{"compound": "LiBeN", "space_group": "P21/c, no. 14", "method": "r2SCAN", "calculated band gap [eV]": 3.25}
{"compound": "La3GaO6", "space_group": "Cmc21", "method": "HSE06", "calculated band gap [eV]": 5.48}
{"compound": "Au2TiAl", "space_group": "Fm-3m, no. 225", "method": "r2SCAN", "calculated band gap [eV]": 0.00}
{"compound": "GdNi2B2", "space_group": "I4/mmm", "method": "r2SCAN", "calculated band gap [eV]": 0.00}